Computed values

## Tl5Se2I in I4/mcm
DD-r²SCANH with spin-orbit coupling results
bandgap difference (lowest direct − fundamental, DD-r2SCANH): 0.00 eV

## Ba2CdO3 in Cmcm
DD-r²SCANH with spin-orbit coupling results
bandgap difference (lowest direct − fundamental, DD-r2SCANH): 0.02 eV